{"formula": "La2Se3", "sg": "Pnma", "xc": "r²SCAN+rVV10", "incompressibility [GPa]": 66}
{"formula": "AcCdAsSe", "sg": "Pmmn, no. 59", "xc": "r²SCAN+rVV10", "incompressibility [GPa]": 62}
{"formula": "CuAl3O6", "sg": "R3, no. 146", "xc": "r²SCAN+U", "incompressibility [GPa]": 240}
{"formula": "Cu15O16", "sg": "P-1, no. 2", "xc": "r²SCAN+U+rVV10", "incompressibility [GPa]": 105}
{"formula": "LaNdWO6", "sg": "I41cd", "xc": "r²SCAN", "incompressibility [GPa]": 109}
{"formula": "Rh2IrS4", "sg": "C2/m, no. 12", "xc": "r²SCAN+rVV10", "incompressibility [GPa]": 175}
{"formula": "Cu31Zn6Ga14", "sg": "R3m, no. 160", "xc": "r²SCAN", "incompressibility [GPa]": 133}
{"formula": "Pt4Au3In", "sg": "P4/mmm, no. 123", "xc": "r²SCAN", "incompressibility [GPa]": 197}